Calculated properties

a Na2CuF4(010) slab (No. 14) (thickness t = 13.8 Å) was studied in GGA-PBEsol, where its highest spin magnetic moment among all atomic sites equals 0.704 μ_B.
Within HISS, BaVSn2F8 (No. 2) is found to have a highest spin magnetic moment among all atomic sites of 2.451 μ_B.